Calculated properties

Formula	Case	Method	Remark	Result
hydroxylated monoclinic HfO2(-111), with 2.3 terminal OH and 2.3 bridging OH per nm²	surface O atom (bonded to 2 H and Hf; donating an H bond to O; 0.4 Å above the adsorbate-free surface's top heavy atom) beside reacted acetic acid (split into C2H3O2 (on Hf) and H (on O)), coverage 0.76 per nm²	HSE06 ΔSCF on r2SCAN+rVV10 geometries	its lab check passed, but had no case like this; other products may be lower	BE(O 1s) relative to E_vac of the surface prior to adsorption (single-line experimental calibration) 538.49 eV; oxygen 1s core-electron binding energy shift (ΔCEBE) from the same level in the substrate 3.29 eV
ZnO(10-10) (wurtzite, clean surface)	surface O atom (bonded to 2 Zn, and to Hf of the adsorbate; 0.6 Å above the adsorbate-free surface's top heavy atom) beside the adsorbed product of the step Hf(NEtMe)4 → Hf(NEtMe)3* + NEtMe*, θ = 0.75 nm⁻²	r2SCAN ΔSCF on r2SCAN+rVV10 geometries	its lab check passed, but had no case like this; the product may have lower forms	BE(O 1s) relative to E_vac of the surface prior to adsorption (single-line experimental calibration) 535.46 eV; oxygen 1s core-electron binding energy shift (ΔCEBE) from the same level in the substrate -0.01 eV; O 1s CLS in the initial-state approximation, relative to the substrate peak 0.07 eV; O 1s core-level shift from the substrate line (final-state part only) -0.08 eV
bare RuAl(110) surface	O atom (in C5MoO5; bonded to C and Mo) of reacted Mo(CO)6 (split into C5MoO5 (on Al and Ru) and CO (on Al and Ru)), θ = 1.00 nm⁻²	RPBE ΔSCF on r2SCAN+rVV10 geometries	its lab check passed, but had no case like this; other products may be lower	O 1s binding energy (referenced to the Fermi level, calibrated to one measured line) 531.01 eV
bare Rh(111)	O atom (bonded to C, and to Rh of the surface) of intact adsorbed CF3COOH, coverage 1.01 per nm²	r2SCAN ΔSCF on r2SCAN+rVV10 geometries	its lab check passed, but had no case like this	O 1s binding energy (referenced to the Fermi level, calibrated to one measured line) 530.21 eV